Within HSE06+D3(BJ), MgVI4 (C2/m) (spins 120° spiral) is found to have a theoretical band-gap energy of 3.80 eV.

Within HSE06, trigonal Mn3ZnSeTe3 (P3m1, trigonal) (on the lattice of Cd3ZnSeTe3) is found to have an optical absorption threshold at 10 per micron of 3.296 eV, a R at 589 nm of 20.65 %, an index of refraction at 589 nm of 2.664, an extinction coefficient at 589 nm of 0.076, an index of refraction at 193 nm of 1.982 and an extinction coefficient at 193 nm of 1.946.

tetragonal FeGaO4 (I41md, tetragonal) (+1.6% biaxial strain in the (001) plane) was studied in HSE06, where its total magnetic moment per atom equals 0.00 μB/atom.

orthorhombic Ba4Ni (Fdd2, orthorhombic) was studied in PET-OMat-S (machine-learned potential), where its K0 equals 10 GPa.

orthorhombic Sn2BiSbSe5 (Cmc21, orthorhombic) was studied in r2SCAN, where its volume equals 30.5 Å3/atom.

Within DD-r2SCANH, tetragonal B2SbAs (P-4m2, tetragonal) is found to have a theoretical direct band gap of 1.135 eV.

MnCo2Cu4Pt (Fmm2) was studied in MACE-MPA-0 (machine-learned potential), where its K0 equals 148 GPa.

Within WC, ZnTe (P6422) (-3.6% biaxial strain in the (11-20) plane) is found to have an electron effective mass of 0.06 mₑ. In experiments on unstrained ZnTe (F-43m), the electron mass is 0.12 m_e (weighted average over directions).